formula  symmetry  system  method  remark  result
Pd₆Ge₂Sb  P31m  Ga-on-Sb substitution, site fraction 1/6  r2SCAN meta-GGA  -  average DOS within approximately ±0.4 eV of the Fermi level 0.195 states/eV per atom
SrPd₂SnAs (strontium palladium tin arsenide)  P4/nmm  neutral Sn vacancy, calculated in a cell of 30 atoms  DFT-LDA  -  average DOS within approximately ±0.4 eV of the Fermi level 0.449 states/eV per atom
Nb5Se4  I4/m  N substituting for Se, 1 in 12  HSE06 hybrid DFT  doubtful: the cell isn't fully relaxed  average DOS within approximately ±0.4 eV of the Fermi level 0.383 states/eV per atom
Fr2CuF5  P4/mmm  O substituting for F (5-fold site), 10% O  r2SCAN+D3(BJ)  doubtful: the cells may differ in a second way, such as a distortion that only some of them made, so their differences needn't come from the stated change  average DOS within approximately ±0.4 eV of the Fermi level 0.035 states/eV per atom; spin polarisation in the vicinity of the Fermi level 49.47 %; total magnetic moment per cell 3 μB; largest on-site spin moment 1.203 μB
LaAuAs (lanthanum gold arsenide)  P3m1  neutral La vacancy, calculated in a cell of 27 atoms  vdW-DF-C09  -  average DOS within approximately ±0.4 eV of the Fermi level 0.479 states/eV per atom
CoPt₄ intermetallic  I4/mmm  Ni-on-Co substitution, site fraction 1/5  HSE06 hybrid DFT  -  average DOS within approximately ±0.4 eV of the Fermi level 0.628 states/eV per atom; spin polarisation in the vicinity of the Fermi level -19.89 %; total magnetic moment per cell 15.19 μB; largest on-site spin moment 2.392 μB
ZrNbS3Te  Cm  -  r2SCAN+D3(BJ)  -  average DOS within approximately ±0.4 eV of the Fermi level 0.503 states/eV per atom
Ta₃Cr₈Ga intermetallic  P3m1  neutral Cr vacancy (site 1 of 4), calculated in a cell of 36 atoms  HSE06 hybrid DFT  -  average DOS within approximately ±0.4 eV of the Fermi level 0.503 states/eV per atom
Y4PdS2  Cmcm  neutral C interstitial, 28-atom cell  HSE06 hybrid DFT  -  average DOS within approximately ±0.4 eV of the Fermi level 0.462 states/eV per atom
Sc₈SnSb₅ (scandium tin antimonide)  I4̄  neutral N in an interstitial position, calculated in a cell of 28 atoms  optPBE-vdW  -  average DOS within approximately ±0.4 eV of the Fermi level 0.851 states/eV per atom
Hf₄PtAu₇Al₄ intermetallic  Imm2  pair arrangement: intermediate  r2SCAN-L  -  average DOS within approximately ±0.4 eV of the Fermi level 0.292 states/eV per atom
LaCuAlSi₂ (lanthanum copper aluminum silicide)  I4̄m2  neutral antisite La on the Al sublattice, calculated in a cell of 25 atoms  DFT (PBEsol)  -  average DOS within approximately ±0.4 eV of the Fermi level 0.408 states/eV per atom
VCr₂Co₄Rh intermetallic  I4/mmm  -  DFT (PBEsol)  -  average DOS within approximately ±0.4 eV of the Fermi level 1.222 states/eV per atom; spin polarisation in the vicinity of the Fermi level 10.20 %; largest on-site spin moment 0.367 μB; VCr₂Rh₅–VCr₂Co₅ mixing energy (I4/mmm endmembers as reference) 6.514 meV atom⁻¹
VMnNi₁₄ intermetallic  P4/mmm  neutral antisite Mn on the Ni sublattice (site 2 of 5), calculated in a cell of 32 atoms  r2SCAN meta-GGA  doubtful  average DOS within approximately ±0.4 eV of the Fermi level 0.926 states/eV per atom; spin polarisation in the vicinity of the Fermi level -51.91 %; total magnetic moment per cell 24.92 μB; largest on-site spin moment 3.711 μB
Ca₄Au₅Si₃ (calcium gold silicide)  Cm  -  HLE17  -  average DOS within approximately ±0.4 eV of the Fermi level 0.311 states/eV per atom
Sr₃ZrAl₂O₉ (strontium zirconium aluminum oxide)  P3̄m1  Zn-on-Al substitution, site fraction 1/4  r2SCAN meta-GGA  -  average DOS within approximately ±0.4 eV of the Fermi level 0.634 states/eV per atom
In3Ga3P2Sb4  Cm  neutral Sb-on-Ga antisite (next to 2 P and 2 Sb), 36-atom cell  r2SCAN meta-GGA  -  average DOS within approximately ±0.4 eV of the Fermi level 0.080 states/eV per atom
Zr2VCN2  P3m1  -  PBEsol+SOC  -  average DOS within approximately ±0.4 eV of the Fermi level 0.435 states/eV per atom
Ca₃Ag₂Zn intermetallic  C2/m  Li-on-Ag substitution, site fraction 1/8  rev-vdW-DF2  -  average DOS within approximately ±0.4 eV of the Fermi level 0.708 states/eV per atom
Ru₇Rh₅ intermetallic  P3m1  -  DFT (PBEsol)  -  average DOS within approximately ±0.4 eV of the Fermi level 1.013 states/eV per atom
HfZr₂Fe₄Co₅ intermetallic  P1  -  DFT (PBEsol)  -  average DOS within approximately ±0.4 eV of the Fermi level 1.189 states/eV per atom; spin polarisation in the vicinity of the Fermi level -25.55 %; largest on-site spin moment 2.008 μB; HfZr₂Co₉–HfZr₂Fe₉ mixing energy (R3̄m endmembers as reference) 1.067 meV atom⁻¹
AgAu3Cu2Sn2  Pm  -  HSE06 hybrid DFT  -  average DOS within approximately ±0.4 eV of the Fermi level 0.280 states/eV per atom
Pt₇Ni intermetallic  Fm3̄m  -  BLYP  -  average DOS within approximately ±0.4 eV of the Fermi level 1.454 states/eV per atom; spin polarisation in the vicinity of the Fermi level -21.79 %; largest on-site spin moment 0.871 μB
B19 TiPd  Pmma  Cu substituting for Pd, 1 in 16  BEEF-vdW  -  average DOS within approximately ±0.4 eV of the Fermi level 1.299 states/eV per atom
Sr2IrBiO6  P-1  -  r2SCAN meta-GGA  not the ground state; doubtful  average DOS within approximately ±0.4 eV of the Fermi level 0.306 states/eV per atom; spin polarisation in the vicinity of the Fermi level -70.38 %; Voigt–Reuss–Hill shear modulus 36.10 GPa; E_VRH 99.32 GPa; maximum zone-centre vibrational frequency of the computational cell 661.3 cm^-1; largest on-site spin moment 0.976 μB
Ca₂Pd₃Au intermetallic  R3̄m  -  LDA (VWN)  -  average DOS within approximately ±0.4 eV of the Fermi level 0.458 states/eV per atom
Mg4Pt2Ag  R-3m  Cd substituting for Ag, 1 in 4  r2SCAN meta-GGA  -  average DOS within approximately ±0.4 eV of the Fermi level 0.329 states/eV per atom
Nb₄Rh intermetallic  R3̄m  neutral Nb vacancy (next to 5 Nb and 3 Rh), calculated in a cell of 35 atoms  N12  -  average DOS within approximately ±0.4 eV of the Fermi level 0.976 states/eV per atom
MgTi₄S₈ (magnesium titanium sulfide)  R3̄m  P-on-S substitution (3-fold site), site fraction 1/32  vdW-DF3-opt1  -  average DOS within approximately ±0.4 eV of the Fermi level 0.452 states/eV per atom
TiRu₂Ni intermetallic  P4/mmm  -  vdW-DF2  -  average DOS within approximately ±0.4 eV of the Fermi level 0.959 states/eV per atom
ordered Sn₀.₂₅Ge₀.₆₈₇₅Si₀.₀₆₂₅  P3m1  neutral Ge vacancy (site 1 of 11), calculated in a cell of 48 atoms  r2SCAN meta-GGA  -  average DOS within approximately ±0.4 eV of the Fermi level 0.156 states/eV per atom
D019 Ti3Sn  P63/mmc  Ag substituting for Sn, 25% Ag  r2SCAN meta-GGA  doubtful: the average over energy may be far from the value at the Fermi level itself, and can even change the other way  average DOS within approximately ±0.4 eV of the Fermi level 1.088 states/eV per atom